Task: estimate the r2SCAN+rVV10 result for the band of the Ge-H stretch of GeH bonded to Ge and two Si (one mode per cell) at the reacting site before the step CH3* + H* → CH4(g) (at two bonded surface atoms (Ge-CH3 and Ge-H)) on Si(110) with adsorbed H covering the rest of the surface (1.3 nm² cell).
Answer: band position (harmonic approximation) 2058 cm-1, anharmonic wavenumber estimated from a Morse potential 1977 cm-1 and vibrational wavenumber in the harmonic approximation with hydrogen exchanged for deuterium 1465 cm-1

Task: estimate the rev-vdW-DF2 result for the reaction Ni(CH2CHCH2)2* → Ni(CH2CHCH2)(CH2CHCH)* + H* on Ni/Si-terminated NiSi(111) precovered with 2.6 Si per nm² (1.16 nm² cell) (remark: this method missed its lab check on clean surfaces' barriers; the barrier may be too low, as DFT didn't follow the whole path).
Answer: activation barrier relative to the adsorbed reactant 1.32 eV and apparent activation barrier, referenced to the gas-phase reactant -0.46 eV

Q: What does HSE06//r2SCAN+rVV10 give for the removal of one surface atom as Ge(g) on Ge(110) with a full H monolayer, one per outermost Ge, plus 26.5 adsorbed O per nm² (1.36 nm² cell) (remark: not checked against measurements; a rebuilt layer, which a real surface needn't reach; an upper bound)?
A: The energy of removal at the most favourable site found, using surface ligands where any are needed is 4.47 eV.

Q: What does one-shot HSE06 on r2SCAN+rVV10 orbitals and geometries give for a substrate-free HfO2 film with a thickness of 10 cation layers, cut parallel to the (111) plane of the polar Pca21 crystal (polar axis c, bare) (remark: not checked against measurements; the k-mesh can miss a band edge)?
A: The ionisation potential at the positive polar surface is 3.33 eV, the ionization energy of the negative polar surface is 7.99 eV, the electron affinity E_vac − EC on the side with positive bound polarization charge is 1.77 eV, the depth of the conduction band minimum below the vacuum level of the negative polar face is 6.43 eV and the theoretical band gap Eg (counting any surface states) is 1.56 eV.

Task: estimate the HSE06 on r2SCAN geometries result for an In atom (with a share of the trapped electrons; neighbours O at 2.14, 2.21 and 2.25 Å; nearest metal Zn at 2.72 Å; 1.44 Å from the defect) at an O vacancy with one H 2.1 Å away (charge -1; as H on metal; the missing O was bonded to 2 In and 2 Zn; the metals nearest to the vacant site are In at 1.4 Å, Zn at 2.2 Å, Zn at 2.6 Å, Zn at 2.7 Å and In at 2.7 Å) in amorphous In-Ga-Zn oxide (In:Ga:Zn = 5:1:6) (remark: such values missed their lab check, which had only other elements; a learned potential made the glass; the structure isn't a minimum in HSE06; it may ionize in a larger cell; metals trap two of the electrons, and in HSE06 such forms are almost never as stable as charge +1; the sign means little, as η is near 1).
Answer: ¹¹⁵In quadrupolar coupling constant C_Q 196 MHz and electric field gradient asymmetry parameter 0.87

Q: What does HSE06 ΔSCF on r2SCAN geometries give for a Ga atom (neighbours O at 1.80, 1.83, 1.84 and 1.99 Å; nearest metal In at 2.89 Å; 2.34 Å from the defect) at an O vacancy (charge +2; the missing O was bonded to 2 In and 1 Ga; nearest metals Ga at 2.3 Å, In at 2.5 Å, In at 2.6 Å, Zn at 2.9 Å and In at 3.1 Å) in amorphous In-Ga-Zn oxide (In:Ga:Zn = 3:2:1) (remark: not checked against measurements; a learned potential made the glass; without the cell's charged background, about 0.2 eV higher per unit of positive charge)?
A: The Ga 2p XPS binding energy shift vs. the mean over Ga atoms in the defect-free film is 0.10 eV.

Q: What does rev-vdW-DF2 give for the band of the C-C stretch of CH3 bonded to C (mixed with the N-C stretch of CH2 bonded to C and N; the lower in wavenumber of 2 such; 2 modes per cell) at the reacting site after the step N-H* + Hf(NEtMe)4 → N-Hf(NEtMe)3* + HNEtMe on α-cristobalite SiO2(101) with 4.9 NH2 per nm² (1.6 nm² cell) (remark: one of several forms of this termination; the product may have lower forms)?
A: The average interatomic distance in the bonds that stretch is 1.535 Å.

Task: estimate the HSE06 hybrid DFT result for O interstitial near the m-HfO2(001)/a-SiO2 interface (5.5 Å into the amorphous SiO2 from interface 1, bonded to 1 O at charge +2, bonded to 2 Si at charge -2, Fermi level at the VBM of monoclinic HfO2, against O2 molecules) (remark: one site in one model; includes a wider rearrangement of the stack; the defect moves or rebonds away from this site; its depth differs with its charge; not checked against measurements).
Answer: E_f (q = +2) -3.04 eV

Q: What does DD-RSH-CAM give for Er on Al's site in GaAl7N8 (space group Cm) (an ordered alloy, on the 2a site with 4 N neighbours at a mean 1.90 Å) (remark: a further charge may be stable)?
A: The highest stable charge q is 1 e and the lowest thermodynamically stable charge state is 0.00 e.

Q: What does HSE06 on r2SCAN geometries give for an O atom (bonded to 3 Ga; 2.86 Å from the defect) at an O vacancy holding one H (charge +1; as H on metal; the missing O was bonded to 2 Ga and 1 Zn; nearest metals Ga at 1.6 Å, Zn at 2.3 Å, Ga at 2.8 Å, Ga at 2.8 Å and Ga at 3.2 Å) in amorphous GaZnO_x (Ga/Zn = 5/1) (remark: such values missed their lab check; a learned potential made the glass)?
A: The C_Q (e²qQ/h) of ¹⁷O is 6.30 MHz.

Task: estimate the rev-vdW-DF2//r2SCAN+rVV10 result for the reaction SnH4(g) → SnH3* + H* (dissociative adsorption; SnH3 goes to the Sn atom and H to the Ge atom) at the two atoms of one dimer (bare Ge and bare Sn) on otherwise H-covered Ge(001)-2×1 (2.56 nm² cell) (remark: not checked against measurements).
Answer: adsorption energy before reaction (negative if bound) -0.44 eV and reaction energy ΔE, separated reactants → product, at the most favorable site found -1.45 eV

Q: What does r2SCAN meta-GGA give for F at the coincidence-site interface formed by Ir(111) and wurtzite-type AlN(000-1) with N termination (one solute atom per 0.77 nm², matched at 4:3 surface cells, rotated by 30°, AlN strained by 1% and 1%) (remark: not checked against measurements; an idealized interface, with no sites tried inside the AlN)?
A: The ΔE_seg for the most stable segregation site, bulk Ir substitutional reference (negative = attractive) is -3.34 eV.

Task: estimate the r2SCAN meta-GGA result for an O atom (bonded to 2 In and 2 Zn; 3.31 Å from the defect) at an O vacancy (charge 0; the missing O was bonded to 3 In and 1 Zn; nearest metals In at 1.9 Å, Zn at 2.3 Å, In at 2.4 Å, In at 2.5 Å and Zn at 2.8 Å) in amorphous phase of In-Ga-Zn-O with 2:1:3 cation stoichiometry (remark: not checked against measurements; a learned potential made the glass; it may ionize in a larger cell; with the core hole its sign may differ).
Answer: O 1s binding energy shift in the initial-state approximation, relative to the O mean in the pristine film 0.19 eV and defect-induced initial-state shift in the O 1s binding energy of the same atom -0.10 eV

Q: What does PBEsol on HSE06 geometries give for an N dangling bond (backed by three Ga) (charge -1; 0.9 Å into the GaN from the interface at the N face (000-1) of GaN; nearest its centre are N at 0.0 Å, Ga at 1.9 Å and Ga at 1.9 Å) in a stack of HfO2/GaN(0001) interface (remark: atoms' shifts narrowly missed their lab check; one small model of the interface)?
A: The defect-induced initial-state N 1s core-level shift for one atom 0.0 Å from the defect center is -1.20 eV, the defect-induced Ga 2p core-level binding energy shift (initial-state approximation, single atom at 1.9 Å from the defect centre, 3rd highest in value of 3 groups there) is -0.61 eV, the defect-induced initial-state Ga 2p binding-energy shift for one atom 1.9 Å from the defect center (2nd highest value among 3 site types at that distance) is -0.51 eV, the change in Ga 2p binding energy on introducing the defect (initial-state model, single-atom value, highest among 3 kinds of site 1.9 Å from the defect centre) is -0.42 eV, the defect-induced initial-state Hf 4f core-level shift for one atom 2.6 Å from the defect center is -0.14 eV and the defect-induced N 1s core-level binding energy shift (initial-state approximation, mean of 2 atoms at 3.0 Å from the defect centre) is -0.33 eV.

Task: estimate the HSE06 on r2SCAN+rVV10 geometries result for polar orthorhombic (Pca2_1) Hf0.5Zr0.5O2, Sr on 3.12% of cation sites, compensating O vacancies on 1.56% of O sites, uncompensated O vacancies on 1.56% of O sites (stress-free, one quasi-random Zr16Hf15SrO62 cell, uniform polarization reversal through the tetragonal structure).
Answer: theoretical band gap Eg (at the transition state) 2.25 eV

Task: estimate the PBEsol on r2SCAN geometries result for vacancy-mediated migration of gold in hexagonal Os (osmium) (space group P6_3/mmc, no. 194) (on Os's site, paired with a vacancy of Os) (remark: the same calculation in r2SCAN missed its lab check on differences between solutes).
Answer: intrinsic diffusion activation energy (equilibrium vacancies) 6.12 eV and Ea for diffusion at constant cv 2.64 eV

Q: What does r2SCAN meta-GGA give for an extra Ga atom in amorphous Cu50Zr50 (relaxed from the largest voids, mean over sites) (remark: a learned potential made the glass)?
A: The Bader partial charge of gallium at the transition state of the lowest-activation-energy hop is -1.08 e, the volume of the Bader basin of Ga at the easiest hop's saddle is 19.8 Å3, the magnetic moment on Ga at the transition state for the lowest-energy-barrier hop is 0 μB and the distance between Ga and the closest neighboring atom at the saddle point of the lowest-barrier jump is 2.38 Å.

Task: estimate the r2SCAN meta-GGA result for a Zn atom (bonded to 4 O; 3.94 Å from the defect) at an O vacancy (charge 0; the missing O was bonded to 2 In and 1 Ga; nearest metals Ga at 1.5 Å, In at 1.7 Å, In at 2.2 Å, Ga at 3.3 Å and Ga at 3.5 Å) in amorphous phase of In-Ga-Zn-O with 1:1:2 cation stoichiometry (remark: not checked against measurements; a learned potential made the glass; with the core hole its sign may differ).
Answer: Zn 1s binding energy shift in the initial-state approximation, relative to the Zn mean in the pristine film 0.06 eV and defect-induced initial-state shift in the Zn 1s binding energy of the same atom 0.06 eV

Q: What does HSE06-D3(BJ) on r2SCAN+rVV10 geometries give for one F atom on suspended graphene containing a double vacancy with its 4 rim C atoms replaced by N (remark: barely checked against measurements)?
A: The energy required to remove the atom from its most stable site to the free-atom state is 1.43 eV, the deepest-site energy with respect to half a F2 molecule is -0.68 eV and the energy relative to an adatom on the pristine sheet, at its deepest site is -0.19 eV.

Q: What does r2SCAN-D4//ωB97X-D3(BJ) give for the gas-phase addition Nb((CH3)3CN)(N(CH3)2)3 + SiH2Cl2 → Nb(SiH2ClNC(CH3)3)(N(CH3)2)3Cl (remark: not checked against measurements)?
A: The molar reaction enthalpy ΔrH at T = 298 K is -86.2 kJ/mol.

Q: What does transition-state theory on RPBE with PBEsol's prefactor give for an adsorbed Ir monomer at a type-B step (triangular microfacet) on Pd(111) (remark: the same calculation in r2SCAN+rVV10 missed its lab check on barriers; the adatom is metastable, as it's lower once it enters or rearranges the surface; the slab's magnetism may be an artefact; only a scale, as the barrier is under 3 kT)?
A: The rate constant k(25 °C) per path for terrace hops is 1.6e+11 s⁻¹, the rate constant k(100 °C) per path for terrace hops is 2.8e+11 s⁻¹, the rate constant k(250 °C) per path for terrace hops is 4.9e+11 s⁻¹ and the rate constant k(400 °C) per path for terrace hops is 6.9e+11 s⁻¹.

Q: What does HSE06 hybrid DFT give for N on Ge's site with added H near the interface of pseudomorphic Si0.5Ge0.5 on Si(001) (3.1 Å into the Si0.5Ge0.5 from interface 1) (remark: one site in one model; one charge is only metastable; the passivant doesn't stay bonded at the defect; this method missed its lab check)?
A: The -1/-2 CTL relative to the Si0.5Ge0.5 VBM is 1.28 eV.

Task: estimate the HSE06 hybrid DFT result for W on Ge's site in rutile GeO2 (space group P42/mnm) (charge +1, spin 1/2, about D2h symmetry, nucleus: O with 3 Ge at 1.85 to 1.92 Å, 4.51 Å from the atom with the most spin, mean of 4 alike).
Answer: ¹⁷O principal hyperfine coupling constant (smallest in magnitude) -0.86 MHz, intermediate-magnitude principal value of the ¹⁷O hyperfine tensor -0.87 MHz, principal component of A(¹⁷O) with the largest absolute value -2.40 MHz and core-polarization contribution to the ¹⁷O isotropic hyperfine coupling constant 0.29 MHz

Q: What does HSE06 hybrid DFT give for the yttrium-zirconium pair (Y_Al–Zr_Al) in wurtzite aluminum nitride (space group P6_3mc, no. 186) (charge -1, spin 1, about Cs symmetry, nucleus: Al with 4 N at 1.83 to 1.90 Å, 3.2 Å from the atom with the most spin, mean of 2 alike) (remark: sensitive to the k-mesh; the sign means little, as η is near 1)?
A: The ²⁷Al quadrupolar coupling constant is -3.14 MHz and the asymmetry parameter η is 0.96.